Calculations on the reaction Ru(cymene)(chd)* → Ru(cyclo[CH2CHCHCHCHCH])(cymene)* + H* on Ru(10-15) precovered with 0.6 cymene per nm² (1.69 nm² cell, chd: 1,3-cyclohexadiene, cymene: p-cymene) with harmonic transition-state theory on rev-vdW-DF2 (remark: this method missed its lab check on clean surfaces' barriers; an adsorbate's ring lies on the surface, and has nearly left its metal; it may split as it lands; the barrier may be far too high, as the path may not begin at the reactant's lowest pose; the layer rearranges into a higher form than its reference, and a lower one may exist; the search may have missed a lower arrangement of the layer; may be too fast, as any rise to the separated fragments isn't counted) yield a log10(k1/s⁻¹), forward step, T = 200 °C of 8.3, a log10(k1/s⁻¹), forward step, T = 300 °C of 9.2 and a log10(k1/s⁻¹), forward step, T = 400 °C of 9.8. Calculations on the reaction HCOOH* → HCO* + OH* on Mo(321) precovered with 1.2 PhEt per nm² (1.67 nm² cell, PhEt: ethylbenzene) with harmonic transition-state theory on r2SCAN+rVV10//rev-vdW-DF2 (remark: the same calculation in rev-vdW-DF2 missed its lab check on clean surfaces' barriers) yield a log10(k1/s⁻¹), forward step, T = 200 °C of 10.0, a log10(k1/s⁻¹), forward step, T = 300 °C of 10.5, a log10(k1/s⁻¹), forward step, T = 400 °C of 10.9 and a log10 of the reverse reaction rate per site in s⁻¹ at unit coverages and 300 °C of -6.2. With harmonic transition-state theory on RPBE//rev-vdW-DF2, we obtain for the reaction Rh(C2H4)2(acac)* → Rh(CH3C(O)CHC(CH2)O)(C2H4)2* + H* on Rh(111) precovered with 5.1 C2H5 per nm² (1.57 nm² cell, acac: acetylacetonate) (remark: the barrier may be too high, as the path starts above the reactants' lowest state; may be too fast, as any rise to the separated fragments isn't counted; the reactant is unbound in this method, so this means little) a log10(k1/s⁻¹), forward step, T = 200 °C of -12.6, a log10(k1/s⁻¹), forward step, T = 300 °C of -8.4 and a log10(k1/s⁻¹), forward step, T = 400 °C of -5.3. Calculations on the reaction CHC(O)CC(O)O* → CC(O)CC(O)O* + H* on Ir(100) with harmonic transition-state theory on RPBE//rev-vdW-DF2 yield a log10(k1/s⁻¹), forward step, T = 200 °C of 3.9, a log10(k1/s⁻¹), forward step, T = 300 °C of 5.6, a log10(k1/s⁻¹), forward step, T = 400 °C of 6.7 and a log10 of the reverse reaction rate per site in s⁻¹ at unit coverages and 300 °C of 6.6.